DFT results

F-covered NiAl(110) (4.3 F/nm² on the terrace), etch step *AlF2 + *F → AlF3(g) (the Al is an adatom, and takes F from the terrace), 0.92 nm² surface cell; r2SCAN+rVV10 (remark: the saddle may be that of another motion); Al-F distance at the transition state (a bond that the reaction forms) 3.08 Å; lower bound on the transition state's imaginary frequency 67 cm-1
Al(111) at a terrace loading of 0.9 F/nm², etch step *Al + *F → AlF(g) (the Al is an adatom, and takes F from the terrace), 1.10 nm² surface cell; r2SCAN+rVV10; Al-F distance at the transition state (a bond that the reaction forms) 2.70 Å; lower bound on the transition state's imaginary frequency 93 cm-1